Relaxed structures from a DFT study of the etch step (*NH)SiF(CH3)2 + H2O(g) → *NH2 + SiF(CH3)2(OH)(g) (H2O breaking the last Si-N back bond) on α-cristobalite SiO2(101) with 4.9 single silanols per nm²

They can include metastable forms, forms that only their symmetry keeps from distorting, and reference structures, such as a clean host or a free molecule. Many lattices were held, and may come from another functional. Learned potentials proposed many of the starting structures, and made any amorphous part.

A slab (2 C, 1 F, 22 H, 1 N, 63 O and 33 Si atoms), relaxed in r2SCAN+rVV10 with the first 40 atoms held:
122
Lattice="12.8567 0 0 -2.0524 12.6918 0 0 0 27.5" pbc="T T F"
H 7.08 2.814 6
H 3.353 5.987 6
H -0.375 9.16 6
H 8.755 12.333 6
H 1.73 0.184 6.474
H 10.859 3.357 6.474
H 7.132 6.53 6.474
H 3.405 9.703 6.474
O 5.86 1.102 7.332
O 2.133 4.275 7.332
O 11.262 7.448 7.332
O 7.535 10.621 7.332
Si 6.589 2.542 7.355
Si 2.862 5.715 7.355
Si -0.866 8.888 7.355
Si 8.264 12.061 7.355
Si 2.254 0.295 7.843
O 9.267 0.518 7.773
Si 11.383 3.467 7.843
O 5.539 3.691 7.773
Si 7.656 6.64 7.843
O 1.812 6.864 7.773
Si 3.929 9.813 7.843
O 10.941 10.037 7.773
O 0 2.816 7.898
O 9.129 5.989 7.898
O 5.402 9.162 7.898
O 1.675 12.335 7.898
Si 5.232 0.017 8.345
O 2.383 1.84 8.29
Si 1.505 3.19 8.345
O 11.512 5.013 8.29
Si 10.634 6.363 8.345
O 7.785 8.186 8.29
Si 6.907 9.536 8.345
O 4.058 11.358 8.29
O 7.806 2.577 8.414
O 4.078 5.75 8.414
O 0.351 8.923 8.414
O 9.481 12.096 8.414
Si 9.109 1.72 8.85
Si 10.775 11.237 8.849
O 10.409 2.678 8.865
Si 5.379 4.893 8.853
O 6.681 5.849 8.865
Si 1.651 8.065 8.856
O 2.954 9.022 8.866
O -0.772 12.186 8.869
O 5.228 0.633 9.837
O 1.546 3.833 9.823
O 10.675 7.01 9.82
O 6.915 10.183 9.825
O 8.937 1.144 10.349
O 10.514 10.659 10.333
O 5.205 4.312 10.354
O 1.468 7.489 10.356
O 0.166 2.114 11.236
O 9.23 5.323 11.213
Si 4.632 0.417 11.319
Si 0.898 3.559 11.269
Si 10.01 6.743 11.258
O 5.493 8.511 11.252
Si 6.279 9.927 11.282
O 1.825 11.683 11.402
O -0.156 4.736 11.609
O 8.98 7.934 11.604
O 3.609 1.618 11.67
O 5.262 11.12 11.67
Si 11.072 10.815 11.843
Si 9.457 1.357 11.868
Si 5.702 4.528 11.882
Si 1.947 7.677 11.895
O -0.317 10.159 11.919
O 10.928 0.741 12.096
O 7.174 3.91 12.13
O 3.427 7.071 12.121
O 9.568 2.922 12.254
O 5.821 6.095 12.253
O 2.05 9.232 12.311
O -1.628 12.371 12.255
O 5.851 0.504 12.382
Si 12.48 1.075 12.364
O 2.057 3.613 12.396
Si 8.722 4.291 12.361
O 11.17 6.749 12.386
Si 4.968 7.461 12.378
O 7.462 9.942 12.385
Si 1.166 10.585 12.402
Si -0.373 5.874 12.744
Si 8.766 9.061 12.75
O 8.424 0.579 12.832
Si 3.381 2.77 12.789
O 0.908 6.855 12.829
O 10.055 10.034 12.835
Si 5.088 12.285 12.781
O 4.664 3.754 12.852
O -0.157 1.752 13.832
O 8.948 4.985 13.822
O 5.172 8.127 13.852
O 1.038 11.139 13.911
H 9.861 4.958 14.147
H 0.742 1.69 14.188
O 3.024 2.135 14.241
O -0.739 5.161 14.165
H 6.087 8.152 14.169
O 8.405 8.34 14.167
H -0.353 4.292 14.33
H 8.743 7.445 14.299
N 4.796 11.615 14.32
H 4.83 10.602 14.39
H 1.747 11.615 14.358
H 3.641 1.527 14.669
H 6.818 2.06 14.748
F 4.709 0.111 15.476
C 7.062 1.521 15.67
H 8.152 1.478 15.744
Si 4.273 12.522 15.671
H 6.682 2.112 16.508
H 3.935 10.575 17.123
C 4.421 11.549 17.229
H 5.47 11.376 17.484
H 3.949 12.069 18.066

A slab (2 C, 1 F, 24 H, 1 N, 64 O and 33 Si atoms), relaxed in r2SCAN+rVV10 with the first 40 atoms held:
125
Lattice="12.8567 0 0 -2.0524 12.6918 0 0 0 27.5" pbc="T T F"
H 7.08 2.814 6
H 3.353 5.987 6
H -0.375 9.16 6
H 8.755 12.333 6
H 1.73 0.184 6.474
H 10.859 3.357 6.474
H 7.132 6.53 6.474
H 3.405 9.703 6.474
O 5.86 1.102 7.332
O 2.133 4.275 7.332
O 11.262 7.448 7.332
O 7.535 10.621 7.332
Si 6.589 2.542 7.355
Si 2.862 5.715 7.355
Si -0.866 8.888 7.355
Si 8.264 12.061 7.355
Si 2.254 0.295 7.843
O 9.267 0.518 7.773
Si 11.383 3.467 7.843
O 5.539 3.691 7.773
Si 7.656 6.64 7.843
O 1.812 6.864 7.773
Si 3.929 9.813 7.843
O 10.941 10.037 7.773
O 0 2.816 7.898
O 9.129 5.989 7.898
O 5.402 9.162 7.898
O 1.675 12.335 7.898
Si 5.232 0.017 8.345
O 2.383 1.84 8.29
Si 1.505 3.19 8.345
O 11.512 5.013 8.29
Si 10.634 6.363 8.345
O 7.785 8.186 8.29
Si 6.907 9.536 8.345
O 4.058 11.358 8.29
O 7.806 2.577 8.414
O 4.078 5.75 8.414
O 0.351 8.923 8.414
O 9.481 12.096 8.414
Si 9.109 1.722 8.844
Si 10.775 11.235 8.848
O 10.41 2.677 8.867
Si 5.379 4.892 8.855
O 6.681 5.848 8.865
Si 1.652 8.065 8.857
O 2.953 9.023 8.865
O -0.774 12.189 8.869
O 5.231 0.643 9.832
O 1.535 3.823 9.83
O 10.671 7.009 9.821
O 6.913 10.189 9.824
O 8.934 1.135 10.337
O 10.523 10.639 10.324
O 5.208 4.308 10.354
O 1.48 7.491 10.358
O 9.25 5.317 11.226
Si 4.644 0.422 11.316
O 0.175 2.132 11.297
Si 0.913 3.573 11.293
Si 10.017 6.743 11.265
O 5.53 8.498 11.26
Si 6.294 9.924 11.288
O 1.845 11.684 11.394
O -0.132 4.754 11.643
O 8.983 7.929 11.618
O 3.617 1.615 11.679
O 5.263 11.101 11.692
Si 9.473 1.345 11.846
Si 11.099 10.795 11.828
Si 5.723 4.514 11.879
Si 1.979 7.686 11.891
O -0.286 10.146 11.901
O 10.939 0.71 12.07
O 7.194 3.888 12.106
O 3.454 7.068 12.111
O 9.593 2.905 12.236
O -1.598 12.356 12.217
O 5.845 6.078 12.253
O 2.091 9.241 12.303
O 5.873 0.512 12.366
Si 12.488 1.04 12.365
O 2.085 3.625 12.408
Si 8.739 4.271 12.36
O 11.185 6.765 12.384
Si 4.997 7.448 12.382
O 7.488 9.96 12.38
Si 1.191 10.583 12.395
O 8.457 0.553 12.82
Si 3.4 2.767 12.801
Si -0.352 5.912 12.759
O 0.937 6.881 12.836
Si 8.783 9.069 12.755
O 10.087 10.024 12.83
Si 5.094 12.283 12.785
O 4.692 3.739 12.857
O 8.952 4.941 13.83
O -0.208 1.619 13.885
O 5.195 8.105 13.858
O 1.046 11.141 13.899
H 0.691 1.595 14.244
H 9.852 4.887 14.184
O -0.725 5.25 14.201
H 6.105 8.121 14.188
O 8.411 8.376 14.18
O 3.038 2.133 14.251
N 4.814 11.677 14.346
H 8.813 7.522 14.378
H 1.762 11.577 14.377
H 6.692 2.142 14.54
H -0.168 4.537 14.528
H 4.91 10.677 14.485
H 9.696 0.18 14.557
H 3.647 1.518 14.682
H 11.012 0.778 15.042
O 10.169 0.427 15.361
F 4.702 0.104 15.499
C 6.954 1.696 15.506
H 8.042 1.73 15.613
Si 4.291 12.656 15.655
H 6.509 2.321 16.287
H 4.16 10.809 17.271
C 4.59 11.815 17.264
H 5.665 11.731 17.443
H 4.15 12.373 18.094

A slab (2 C, 1 F, 24 H, 1 N, 64 O and 33 Si atoms), relaxed in r2SCAN+rVV10 with the first 40 atoms held:
125
Lattice="12.8567 0 0 -2.0524 12.6918 0 0 0 27.5" pbc="T T F"
H 7.08 2.814 6
H 3.353 5.987 6
H -0.375 9.16 6
H 8.755 12.333 6
H 1.73 0.184 6.474
H 10.859 3.357 6.474
H 7.132 6.53 6.474
H 3.405 9.703 6.474
O 5.86 1.102 7.332
O 2.133 4.275 7.332
O 11.262 7.448 7.332
O 7.535 10.621 7.332
Si 6.589 2.542 7.355
Si 2.862 5.715 7.355
Si -0.866 8.888 7.355
Si 8.264 12.061 7.355
Si 2.254 0.295 7.843
O 9.267 0.518 7.773
Si 11.383 3.467 7.843
O 5.539 3.691 7.773
Si 7.656 6.64 7.843
O 1.812 6.864 7.773
Si 3.929 9.813 7.843
O 10.941 10.037 7.773
O 0 2.816 7.898
O 9.129 5.989 7.898
O 5.402 9.162 7.898
O 1.675 12.335 7.898
Si 5.232 0.017 8.345
O 2.383 1.84 8.29
Si 1.505 3.19 8.345
O 11.512 5.013 8.29
Si 10.634 6.363 8.345
O 7.785 8.186 8.29
Si 6.907 9.536 8.345
O 4.058 11.358 8.29
O 7.806 2.577 8.414
O 4.078 5.75 8.414
O 0.351 8.923 8.414
O 9.481 12.096 8.414
Si 9.11 1.721 8.851
O 10.409 2.678 8.866
Si 5.379 4.892 8.853
O 6.68 5.851 8.864
Si 1.65 8.063 8.854
O 2.952 9.022 8.865
Si 10.777 11.236 8.851
O -0.772 12.188 8.868
O 5.216 0.638 9.832
O 1.544 3.839 9.82
O 10.667 7.012 9.819
O 6.908 10.187 9.827
O 1.462 7.473 10.345
O 10.537 10.656 10.337
O 8.947 1.147 10.356
O 5.211 4.307 10.35
O 0.17 2.128 11.238
O 9.219 5.337 11.219
Si 4.597 0.436 11.305
Si 0.898 3.575 11.271
Si 10.004 6.753 11.261
O 5.481 8.522 11.256
Si 6.279 9.926 11.286
O 1.794 11.706 11.414
O -0.159 4.751 11.606
O 8.979 7.951 11.606
O 3.603 1.652 11.655
O 5.262 11.127 11.687
Si 9.486 1.374 11.87
Si 5.704 4.532 11.879
Si 1.951 7.672 11.879
Si 11.086 10.82 11.853
O -0.308 10.156 11.968
O 10.948 0.753 12.108
O 7.174 3.906 12.127
O 3.427 7.054 12.098
O 5.835 6.101 12.231
O -1.607 12.379 12.248
O 5.844 0.511 12.342
O 9.575 2.936 12.251
O 2.072 9.233 12.263
Si 12.506 1.085 12.373
O 2.054 3.637 12.4
Si 8.718 4.301 12.367
O 11.166 6.761 12.386
Si 4.963 7.453 12.371
O 7.455 9.953 12.394
Si 1.185 10.581 12.424
Si -0.374 5.889 12.744
Si 5.094 12.353 12.718
O 8.449 0.584 12.839
Si 3.375 2.789 12.798
O 4.657 3.777 12.848
O 0.907 6.871 12.826
Si 8.767 9.074 12.757
O 10.051 10.053 12.836
O -0.121 1.754 13.838
O 8.947 4.985 13.829
O 5.146 8.108 13.849
O 1.188 11.065 13.952
H 0.779 1.697 14.192
O 3.038 2.124 14.232
H 9.859 4.956 14.156
O -0.741 5.186 14.168
H 6.047 8.106 14.201
O 8.403 8.364 14.175
H 8.781 7.494 14.349
H 4.03 11.005 14.291
N 4.784 11.694 14.348
H 1.737 11.788 14.318
H 6.625 2.283 14.368
H -0.31 4.349 14.375
H 3.689 1.489 14.601
H 5.619 11.207 14.687
F 4.792 0.233 14.95
C 6.523 2.098 15.443
Si 6.463 0.263 15.784
H 5.601 2.597 15.754
H 7.372 2.582 15.932
O 6.063 12.645 16.136
H 8.5 0.493 16.829
H 3.394 11.17 17.143
C 3.595 12.237 17.3
H 4.686 0.019 17.508
H 4.239 12.314 18.179

A slab (2 C, 1 F, 24 H, 1 N, 64 O and 33 Si atoms), relaxed in r2SCAN+rVV10 with the first 40 atoms held:
125
Lattice="12.8567 0 0 -2.0524 12.6918 0 0 0 27.5" pbc="T T F"
H 7.08 2.814 6
H 3.353 5.987 6
H -0.375 9.16 6
H 8.755 12.333 6
H 1.73 0.184 6.474
H 10.859 3.357 6.474
H 7.132 6.53 6.474
H 3.405 9.703 6.474
O 5.86 1.102 7.332
O 2.133 4.275 7.332
O 11.262 7.448 7.332
O 7.535 10.621 7.332
Si 6.589 2.542 7.355
Si 2.862 5.715 7.355
Si -0.866 8.888 7.355
Si 8.264 12.061 7.355
Si 2.254 0.295 7.843
O 9.267 0.518 7.773
Si 11.383 3.467 7.843
O 5.539 3.691 7.773
Si 7.656 6.64 7.843
O 1.812 6.864 7.773
Si 3.929 9.813 7.843
O 10.941 10.037 7.773
O 0 2.816 7.898
O 9.129 5.989 7.898
O 5.402 9.162 7.898
O 1.675 12.335 7.898
Si 5.232 0.017 8.345
O 2.383 1.84 8.29
Si 1.505 3.19 8.345
O 11.512 5.013 8.29
Si 10.634 6.363 8.345
O 7.785 8.186 8.29
Si 6.907 9.536 8.345
O 4.058 11.358 8.29
O 7.806 2.577 8.414
O 4.078 5.75 8.414
O 0.351 8.923 8.414
O 9.481 12.096 8.414
Si 9.11 1.721 8.85
O 10.409 2.678 8.866
Si 5.379 4.892 8.853
O 6.68 5.851 8.864
Si 1.65 8.064 8.855
O 2.952 9.022 8.865
Si 10.777 11.236 8.851
O -0.772 12.188 8.868
O 5.217 0.637 9.832
O 1.544 3.837 9.821
O 10.667 7.014 9.818
O 6.909 10.186 9.827
O 1.461 7.474 10.346
O 10.537 10.656 10.337
O 8.947 1.148 10.356
O 5.211 4.308 10.351
O 0.169 2.129 11.242
O 9.218 5.34 11.217
Si 4.596 0.437 11.304
Si 0.899 3.575 11.273
Si 10.003 6.756 11.26
O 5.478 8.524 11.257
Si 6.278 9.927 11.286
O 1.791 11.707 11.413
O -0.158 4.752 11.607
O 8.979 7.954 11.603
O 3.603 1.654 11.652
O 5.263 11.131 11.684
Si 9.485 1.377 11.87
Si 5.704 4.533 11.879
Si 1.949 7.674 11.88
Si 11.085 10.82 11.854
O -0.31 10.156 11.968
O 10.946 0.754 12.109
O 7.175 3.909 12.129
O 3.425 7.055 12.1
O 9.576 2.939 12.249
O 5.834 6.103 12.23
O -1.609 12.379 12.249
O 5.841 0.51 12.345
O 2.071 9.235 12.262
Si 12.504 1.085 12.375
O 2.053 3.636 12.403
Si 8.719 4.304 12.366
O 11.165 6.763 12.385
Si 4.961 7.455 12.372
O 7.453 9.953 12.395
Si 1.183 10.582 12.424
Si -0.376 5.891 12.744
Si 5.093 12.355 12.717
O 8.446 0.589 12.839
Si 3.376 2.788 12.798
O 4.657 3.778 12.848
O 0.905 6.873 12.826
Si 8.766 9.074 12.756
O 10.048 10.054 12.836
O -0.124 1.752 13.842
O 8.95 4.99 13.827
O 5.143 8.108 13.85
O 1.185 11.067 13.952
H 0.776 1.694 14.197
O 3.044 2.12 14.231
H 9.863 4.96 14.153
O -0.746 5.188 14.167
H 6.044 8.107 14.204
O 8.402 8.361 14.173
H 8.778 7.489 14.344
H 4.032 11.006 14.29
N 4.788 11.692 14.346
H 1.739 11.785 14.32
H 6.627 2.288 14.381
H -0.313 4.353 14.378
H 3.695 1.487 14.6
H 5.624 11.204 14.68
F 4.797 0.227 14.958
C 6.521 2.096 15.455
Si 6.471 0.259 15.786
H 5.595 2.588 15.764
H 7.365 2.582 15.95
O 6.076 12.649 16.125
H 8.514 0.494 16.819
H 3.495 11.138 17.171
C 3.622 12.219 17.305
H 2.632 12.636 17.493
H 4.25 12.355 18.189
